Computed values

The Mn-C pair (Mn on Cu's site and interstitial C) in Cu in Fm-3m (108-site supercell, 3.08 Å apart, sharing 3 host neighbours, C beside 6 Cu) was studied in r2SCAN, where its minimum C-Cu distance equals 1.91 Å.